beta′-NbRu
functional: DFT-r2SCAN
max. atomic moment: 0.37 μB
spontaneous magnetization: 0.15 T
spin polarization ratio at the Fermi energy (absolute value): 34 %
min(E_non-FM) − EFM: 6 meV per magnetic atom

orthorhombic Sc4Sb3Te [Cmmm]
functional: DFT-r2SCAN
compression modulus: 70 GPa

monoclinic ZnGeAsP [Cc], temperature: 300
functional: Boltzmann equation in r2SCAN
average κL at 300 K (BTE, r2SCAN): 21.91 W/(m K)
smallest principal value of the lattice thermal conductivity tensor at 300 K from the Boltzmann transport equation with r²SCAN: 20.92 W/(m K)
r2SCAN Boltzmann-transport lattice thermal conductivity anisotropy (highest/lowest direction) at 300 K: 1.14
average frequency-normalised phonon linewidth at 300 K (Boltzmann transport, r2SCAN): 0.71 %
relative coherence contribution to the lattice thermal conductivity at 300 K (BTE, r2SCAN): 0.37 %

Zn2MoO4(SO3) [P21]
functional: DFT-r2SCAN
shear modulus μ: 26 GPa
Young's modulus E: 67 GPa

tetragonal magnesium cadmium zinc oxide Mg30CdZnO32 [P4/mmm]
functional: Boltzmann equation in r2SCAN
r2SCAN Boltzmann-transport lattice thermal conductivity anisotropy (highest/lowest direction) at 300 K: 1.05
smallest principal value of the lattice thermal conductivity tensor at 300 K from the Boltzmann transport equation with r²SCAN: 20.53 W/(m K)
average frequency-normalised phonon linewidth at 300 K (Boltzmann transport, r2SCAN): 0.94 %
average κL at 300 K (BTE, r2SCAN): 21.26 W/(m K)
r2SCAN orientationally averaged lattice thermal conductivity κ_lat for 20 nm grains at 300 K: 6.62 W/(m K)

monoclinic KTiPSe5 [C2/m]
functional: r2SCAN+rVV10
E_form: -0.89 eV atom⁻¹

rhombohedral barium lanthanum selenide BaLa3Se4 [R-3m]
functional: r2SCAN+rVV10
atomic volume: 29.8 Å^3/atom

pyroxene-type BiGaO3
functional: Boltzmann equation in r2SCAN
relative coherence contribution to the lattice thermal conductivity at 300 K (BTE, r2SCAN): 15.50 %
r2SCAN Boltzmann-transport lattice thermal conductivity anisotropy (highest/lowest direction) at 300 K: 2.13
smallest principal value of the lattice thermal conductivity tensor at 300 K from the Boltzmann transport equation with r²SCAN: 1.88 W/(m K)
average frequency-normalised phonon linewidth at 300 K (Boltzmann transport, r2SCAN): 2.81 %
r2SCAN direction-averaged lattice thermal conductivity κL at 300 K: 2.98 W/(m K)

Ga4SnSb2Te [I-4], temperature: 900, bands: hse06, carriers: electrons, doping: 19
functional: strained cells' levels (r2SCAN, without spin-orbit coupling)
CBM deformation potential E_def: 5.2 eV

rhombohedral ordered Hg0.2Cd0.8S [R3m]
functional: derived from AMSET without the carriers' screening of phonons (r2SCAN's bands fitted to HSE06's, with spin-orbit coupling), and from the phonons' Boltzmann equation (r2SCAN+rVV10)
dimensionless figure of merit at 600 K, optimized over hole concentration, with the phonon thermal conductivity scaled from 300 K: 0.301

orthorhombic cesium tin oxide Cs2Sn2O3 [Pnma]
functional: derived from AMSET without the carriers' screening of phonons (r2SCAN's bands fitted to HSE06's, with spin-orbit coupling), and from the phonons' Boltzmann equation (r2SCAN+rVV10)
ZT_max (n-type, T = 900 K, κph scaled from 300 K): 0.464

orthorhombic SrCa2Ga4 intermetallic [Immm]
functional: DFT-r2SCAN
atomic volume: 26.1 Å^3/atom